Crystal; System; Functional; Remark; log10 of the uptake rate on Mo(110) over that on hydroxylated SiC at 250 °C; log10 of the uptake rate on Mo(110) over that on hydroxylated SiC at 400 °C; log10 of the uptake rate on Mo(110) over that on hydroxylated SiC at 550 °C
bare Mo(110) versus 4H-SiC(0001), with one OH on each top Si atom; "initial uptake of MoCl5 after the inhibitor aniline (100 Pa; a layer with a one-molecule gap in each cell wherever it stays), precursor at 10 Pa"; transition-state theory on rev-vdW-DF2//r²SCAN+rVV10 (no better than guessing on published processes); "this method missed its lab check on sticking probabilities; first steps on ideal surfaces, not a film's selectivity; this approach missed its lab check on selectivity; uptake on Mo(110) may be too high; uptake on hydroxylated SiC may be too high"; 9.4; 8.7; 8.2